Formula & Symmetry & Functional & Result & observed \\
\hline
Cd6Hg2Se5Te3 & P3m1 & GAM & mean atomic volume 34 Å³ per atom & - \\
α-As2Te3 & C2/m & r²SCAN+D3(BJ) & a 14.56 Å; b lattice parameter 4.019 Å; c 9.953 Å; density 6.098 g/cc; average nearest-neighbor distance ⟨dNN⟩ 2.706 Å; lattice parameter β (conventional cell) 94.99 ° & a = 14.4 Å (300 K, on the paper's own axes), density = 6.25 g/cm³ (monoclinic) \\